At the r2SCAN shifted to the HSE06 gap level, ScZr3F15 (R-3c) shows a long-wavelength refractive index of 1.58, a high-frequency dielectric constant of 2.50, a n(589 nm) of 1.59, a long-wavelength birefringence of 0.005, a birefringence at 589 nm of 0.005 and an Abbe number Vd of 74.
According to r2SCAN shifted to the HSE06 gap, Sr2YSbO6 (Fm-3m) has a long-wavelength refractive index of 1.86, a high-frequency dielectric constant of 3.47, a n(589 nm) of 1.89, an Abbe number Vd of 47, a lowest photon energy with direct absorption coefficient α_dir ≥ 1 μm⁻¹ of 6.33 eV and a calculated onset–gap separation (E_onset − E_gap) of 0.83 eV.
Measurements on K2CrO4 (Pnma) find a refractive index of 1.74 (rhombic, at 589 nm). According to r2SCAN shifted to the HSE06 gap, K2CrO4 (Pnma) has a long-wavelength refractive index of 1.83, a high-frequency dielectric constant of 3.35, a n(589 nm) of 1.89, a long-wavelength birefringence of 0.020, a birefringence at 589 nm of 0.022 and an Abbe number Vd of 21.
At the r2SCAN shifted to the HSE06 gap level, TlRa2LaCu2O7 (Pmm2) shows a long-wavelength refractive index of 2.33, a high-frequency dielectric constant of 5.43, a n(589 nm) of 2.60, a long-wavelength birefringence of 0.251, a birefringence at 589 nm of 0.461 and a lowest photon energy with direct absorption coefficient α_dir ≥ 1 μm⁻¹ of 2.29 eV.